Computed values

DFT-PBEsol predicts that a free-standing 0.79 nm thick (0001) film of Co (P63/mmc) (4 atomic layers, with 9.6 F atoms/nm² adsorbed in an ordered layer on the top face) (remark: not checked against measurements) has an E_ads per F atom (vs. ½ F2, negative = exothermic, ZPE excluded) of -3.07 eV.